Computed values

Q: What does DFT (PBEsol) give for Li2SrPbAs2 (space group P-3m1) (on the lattice of Li2SrPbSb2)?
A: The calculated smallest direct gap is 0.328 eV.

Q: What does OFR2 give for In3GaAlP5 (space group R3m)?
A: The calculated smallest direct gap is 0.835 eV.

Task: estimate the SCAN0 result for Ga2Ge2O7 (space group C2/m) (on the lattice of Sc2Ge2O7).
Answer: calculated smallest direct gap 4.543 eV

Task: estimate the TASK result for GaBP2 (space group P3m1) (+1.6% biaxial strain in the (10-10) plane).
Answer: calculated smallest direct gap 1.579 eV

Q: What does PBE0 give for Al3AsSb2 (space group Imm2) (at 6 GPa)?
A: The calculated smallest direct gap is 2.308 eV.

Q: What does rev-vdW-DF2 give for GaAl3P4 (space group P3m1) (on the lattice of GaAl3As4)?
A: The calculated smallest direct gap is 1.361 eV.

Task: estimate the HSE06 hybrid DFT result for K2HfBrI5 (space group I4mm).
Answer: calculated smallest direct gap 2.949 eV

Task: estimate the r2SCAN meta-GGA result for CsHS (cesium hydrogen sulfide) (space group P21/m) (+1% biaxial strain in the (010) plane, other dimensions held).
Answer: calculated smallest direct gap 3.623 eV

Q: What does HSE03 give for Rb3YCl6 (space group R-3) (on the lattice of Rb3YBr6)?
A: The calculated smallest direct gap is 5.907 eV.

Q: What does GW (G0W0 from r2SCAN) give for NaIrS2 (space group R3m)?
A: The calculated smallest direct gap is 1.878 eV.

Q: What does SG4 give for Y3Sc2GaN6 (space group Cmmm) (on the lattice of Y3Sc2InN6)?
A: The calculated smallest direct gap is 0.237 eV.

Q: What does HSE06 hybrid DFT give for Ga3AlPN3 (space group Pm) (+1.6% uniaxial strain along [100])?
A: The calculated smallest direct gap is 0.636 eV, the energy relative to the unstrained cell is 3.056 meV/atom and the uniaxial stress, positive in tension is 4.691 GPa.